DFT (r2SCAN) gives a nearest-neighbor H_i–Hf_Al pair in AlN (charge 0) (remark: such values missed their lab check, which had only other elements) an initial-state Al 2p core-level shift (CLS) in binding energy vs. pristine bulk, mean over 2 atoms 2.3 Å from the defect centre of -0.02 eV, an initial-state Al 2p core-level shift (CLS) in binding energy vs. pristine bulk, mean over 2 atoms 2.8 Å from the defect centre of 0.13 eV, an Al 2p XPS binding energy shift from the pristine host (initial-state approximation, one atom 3.3 Å away from the defect center) of 0.04 eV, an Al 2p XPS binding energy shift from the pristine host (initial-state approximation, one atom 3.5 Å away from the defect center) of -0.03 eV, an Al 2p XPS binding energy shift from the pristine host (initial-state approximation, one atom 4.5 Å away from the defect center) of -0.22 eV and an Al 2p XPS binding energy shift from the pristine host (initial-state approximation, one atom 4.7 Å away from the defect center) of -0.16 eV.